1. CLaSi₂V₂ (space group P4/mmm): PET-OMAD-S (machine-learned potential) formation enthalpy -0.63 eV per atom
2. C₂Ca₃SeSi (space group Cmmm): TPSS (remark: doubtful: it includes the strain energy of another functional's geometry) formation enthalpy -0.34 eV per atom
3. As₂CaRhRu (space group I4̄m2): HSE06 formation enthalpy -0.89 eV per atom
4. CoW (space group Pmma): MS-PBEl formation enthalpy 0.08 eV per atom